glassy SiO2–Al2O3–TiO2 (64.4 mol% SiO2, 13 mol% Al2O3, 22.6 mol% TiO2)
functional: r²SCAN+rVV10
remark: a learned potential made the glass
gravimetric density: 2.553 g/cc
tensile modulus: 73.1 GPa
average cation coordination: 4.17
mean bond length: 1.702 angstrom
formation energy relative to the pure elements: -3.05 eV per atom

glassy B2O3–Al2O3–GeO2–SiO2 (45.5 mol% B2O3, 19.8 mol% Al2O3, 19.8 mol% GeO2, 14.9 mol% SiO2)
functional: r²SCAN+rVV10
remark: a learned potential made the glass
gravimetric density: 2.369 g/cc
tensile modulus: 43.4 GPa
average cation coordination: 3.54
mean bond length: 1.564 angstrom
formation energy relative to the pure elements: -2.58 eV per atom